First-principles data

a Σ5(310) grain boundary in Cu with S in hole 1, in a 2-fold cell by PET-MAD (a learned potential, grain ang: 18, relaxed ang: 14) => segregation energy per point defect -0.52 eV, interfacial energy of the grain boundary 0.747 J/m2, excess volume per unit grain boundary area 0.559 Å
a (11-22) grain boundary in Ru with C in hole 2 and C in hole 3 by LDA (VASP, on a learned potential's structure) => segregation energy per point defect -1.09 eV, interfacial energy of the grain boundary -0.613 J/m2
S-decorated Ru (10-12) grain boundary (interstitial site 1 + loose and tight substitutional sites) by PET-MAD (a learned potential) => segregation energy per point defect -0.947 eV, interfacial energy of the grain boundary -1.91 J/m2, excess volume per unit grain boundary area 3.84 Å
Σ7(123) grain boundary in Mo with substitutional S at the tight site by PET-MAD (a learned potential) => segregation energy per point defect -2.02 eV, interfacial energy of the grain boundary -0.00494 J/m2, excess volume per unit grain boundary area 0.717 Å
Ru (10-14) GB with C_i (site 1) + S_Ru (tight site) by PET-MAD (a learned potential) => segregation energy per point defect -1.05 eV, interfacial energy of the grain boundary 0.329 J/m2, excess volume per unit grain boundary area 0.613 Å
Ru (10-14) GB with a vacancy at the compressed site by PET-MAD (a learned potential) => segregation energy per point defect -1.59 eV, interfacial energy of the grain boundary 1.92 J/m2, excess volume per unit grain boundary area 0.290 Å
a (10-11) grain boundary in Ru with O for its roomy atom by PET-MAD (a learned potential) => segregation energy per point defect -0.395 eV, interfacial energy of the grain boundary -0.0812 J/m2, excess volume per unit grain boundary area 0.991 Å
2-fold supercell of the Σ11(113) iridium grain boundary with hydrogen in interstices 1 and 2, fluorine replacing the host atom at the spacious site and boron replacing that at the tight site by LDA (Quantum ESPRESSO, on a learned potential's structure) => segregation energy per point defect -0.612 eV, interfacial energy of the grain boundary -0.966 J/m2
Σ5(210) symmetric tilt grain boundary in Co with B on the large-volume substitutional site by PET-OMATPES (a learned potential) => segregation energy per point defect -2.44 eV, interfacial energy of the grain boundary -1.33 J/m2, excess volume per unit grain boundary area 0.445 Å
Σ3(111) rhodium grain boundary with hydrogen segregated to interstitial site 1 by r2SCAN meta-GGA => segregation energy per point defect -0.0548 eV, interfacial energy of the grain boundary -0.0394 J/m2, excess volume per unit grain boundary area 0.257 Å
a Σ3(112) grain boundary in Mo with O in hole 1 and S for its tight atom by PET-MAD (a learned potential) => segregation energy per point defect -1.69 eV, excess volume per unit grain boundary area 1.60 Å
Σ3(111) grain boundary in Cu with C in hole 2 and C in hole 3 and its roomy atom taken out and its tight atom taken out, in a 2-fold cell by r2SCAN (our DFT code, relaxing) => segregation energy per point defect -0.777 eV, interfacial energy of the grain boundary -1.10 J/m2, excess volume per unit grain boundary area 4.04 Å, resistance-area product 2.293 fΩ m²
Σ11(113) boundary of molybdenum with C solute in interstice 3 by PET-MAD (a learned potential) => segregation energy per point defect -1.19 eV, interfacial energy of the grain boundary 1.19 J/m2, excess volume per unit grain boundary area 0.405 Å
Σ = 11 (113) CSL boundary in copper modeled in a 2-fold cell with one O atom in void 1 and another in void 2 by PET-MAD (a learned potential) => segregation energy per point defect -0.653 eV, interfacial energy of the grain boundary -0.641 J/m2, excess volume per unit grain boundary area 0.888 Å
Ru (10-11) GB with C_i (site 2) + O_Ru (tight site) by PET-MAD (a learned potential) => segregation energy per point defect -0.843 eV, excess volume per unit grain boundary area 1.31 Å
Ir Σ5(310) GB with Si inserted into cavity 1 by PET-MAD (a learned potential) => segregation energy per point defect -0.977 eV, interfacial energy of the grain boundary 0.875 J/m2, excess volume per unit grain boundary area 0.777 Å
Σ27(552) grain boundary in Mo with its tight atom taken out by PET-MAD (a learned potential) => segregation energy per point defect -2.37 eV, interfacial energy of the grain boundary 2.10 J/m2, excess volume per unit grain boundary area 0.231 Å
Σ9(114) grain boundary in W with B at interstitial sites 1 and 2 by PET-MAD (a learned potential) => segregation energy per point defect -2.84 eV, excess volume per unit grain boundary area 0.661 Å
Σ11(113) GB in Rh with substitutional P at the compressed site (2× supercell) by r2SCAN (VASP, on a learned potential's structure, mesh ang: 32) => segregation energy per point defect -0.221 eV, interfacial energy of the grain boundary 0.352 J/m2
(111) twist boundary (Σ7 CSL) of Cu with P solute occupying the small-volume host site by r2SCAN meta-GGA => segregation energy per point defect -0.24 eV, interfacial energy of the grain boundary 0.309 J/m2, excess volume per unit grain boundary area 0.424 Å
Σ3(111) rhodium grain boundary with sulfur segregated to interstitial site 1 by r2SCAN meta-GGA => segregation energy per point defect -0.236 eV, interfacial energy of the grain boundary -0.503 J/m2, excess volume per unit grain boundary area 1.67 Å, resistance-area product 0.4538 fΩ m²
a Σ7(123) grain boundary in Co, second form, with S in hole 1 and B in hole 2 and B in hole 3 by PET-OMATPES (a learned potential) => segregation energy per point defect -1.65 eV, interfacial energy of the grain boundary -1.89 J/m2, excess volume per unit grain boundary area 1.02 Å